Computed values

1. AuCu₇Sn₈ (space group P2/m), neutral point defect V_Cu (site 2 of 5), 32-atom cell: rev-vdW-DF2 near-Fermi-level density of states (DOS, window half-width ≈ 0.4 eV) 0.344 states/eV per atom
2. Sr₂IrGaO₆ (space group C2/m), neutral point defect Oᵢ, 30-atom cell, from the pure elements: vdW-DF2 (remark: doubtful: it includes the strain energy of another functional's geometry) defect formation energy 2.57 eV
3. barium metavanadate (BaV₂O₆) (space group C222), point defect Ti_V (site 1 of 2), 1 in 6: DD-r²SCANH calculated largest gap near EF 3.919 eV, calculated electronic gap between occupied and empty levels 3.919 eV, cell spin magnetic moment 1 μB, largest single-site spin moment (m_max) 0.530 μB
4. BaAu2SnSb (space group I-4m2), neutral Sb vacancy, 25-atom cell, from the pure elements: r2SCAN meta-GGA defect formation energy 0.85 eV
5. open-framework silicon (Si24), point defect Zn_Si (site 1 of 3), 1 in 60: r2SCAN meta-GGA lattice parameter a 3.815 Å, b 10.74 Å, lattice constant c 12.72 Å, ⟨d⟩ from the doped site to its 4 NNs 2.439 Å, change in average atomic volume 0.019 %
6. CoNi2 (space group C2/c), (100) surface, 8.0 Å film: HSE06 hybrid DFT (remark: doubtful: it includes the strain energy of another functional's geometry) E_surf 1.64 J m⁻²
7. La₂Pd₃AgGe₄ (space group C222), point defect Ga_Ge (site 1 of 3), 1 in 12: HSE06 hybrid DFT ΔE_sub -0.19 eV
8. TaNb₃AsP₃ (space group Cm), point defect Ge_P (site 5 of 6), 1 in 12: DFT (PBEsol) (remark: doubtful: it relaxed to a cell whose proportions differ from the given one's by over 8%) ΔE_sub 1.81 eV